Computed values

## hexagonal magnesium gadolinium aluminum sulfide MgGd3AlS7 in P6_3, neutral Mg_Gd center, calculated in a cell of 24 atoms
DFT-PBEsol results
calculated widest gap in the density of states around EF: 1.368 eV
calculated occupied-unoccupied gap: 0.000 eV

## monoclinic GaTe, Hg_Ga center (site 1 of 3), with 16.7% mercury
r2SCAN+D3(BJ) results
calculated widest gap in the density of states around EF: 0.949 eV
calculated occupied-unoccupied gap: 0.000 eV
measured: undoped GaTe (layered, C2/m): band gap 1.66 eV (300 K)

## tetragonal AgBGeO4 in I-4, Si_B center, substitution level 1/4
mBJ results
calculated widest gap in the density of states around EF: 3.032 eV
calculated occupied-unoccupied gap: 0.000 eV

## KNdW2O8 in C2/m
hybrid DFT (HSE06) results
remark: doubtful
calculated widest gap in the density of states around EF: 5.150 eV
calculated occupied-unoccupied gap: 5.150 eV

## Rb2Cu2TiTe4 in C222, Zn substituting for Cu (site 2 of 2), 1 in 8
hybrid DFT (HSE06) results
calculated widest gap in the density of states around EF: 0.653 eV
calculated occupied-unoccupied gap: 0.363 eV
total spin moment per cell: 1 μ_B
maximum site-projected spin moment: 0.565 μ_B

## ZnGeO3 in Pnma, Fe substituting for Zn, 1 in 8
hybrid DFT (HSE06) results
calculated widest gap in the density of states around EF: 1.551 eV
calculated occupied-unoccupied gap: 1.429 eV
total spin moment per cell: 4 μ_B
maximum site-projected spin moment: 3.565 μ_B

## tetragonal copper indium telluride CuInTe2 in I-42d, Li_Cu center, substitution level 1/8
r2SCAN+D3(BJ) results
calculated widest gap in the density of states around EF: 0.614 eV
calculated occupied-unoccupied gap: 0.614 eV
measured: undoped CuInTe2 (chalcopyrite, I-42d): band gap 0.95 eV (298 K)

## triclinic CaSi2O5 in P-1, Ga_Si center (site 5 of 5), substitution level 1/8
DD-r2SCANH results
remark: doubtful
calculated widest gap in the density of states around EF: 4.098 eV

## hexagonal Cs3PoSe in P-6
DFT-PBEsol results
calculated widest gap in the density of states around EF: 0.917 eV
calculated occupied-unoccupied gap: 0.917 eV

## monoclinic TiBa2O4, Hf_Ti center, substitution level 1/4
r2SCAN+rVV10 results
calculated widest gap in the density of states around EF: 4.622 eV
calculated occupied-unoccupied gap: 4.622 eV

## monoclinic SnMgP2O8 in C2/m
DFT-PBEsol results
calculated widest gap in the density of states around EF: 2.949 eV
calculated occupied-unoccupied gap: 2.949 eV

## spinel Mg2GeO4, C_O center, substitution level 1/32
evGW0@r2SCAN results
calculated widest gap in the density of states around EF: 4.845 eV
calculated occupied-unoccupied gap: 4.845 eV
measured: Mg2GeO4 (spinel, Fd-3m): optical gap 5.1 eV (film, spectroscopic ellipsometry)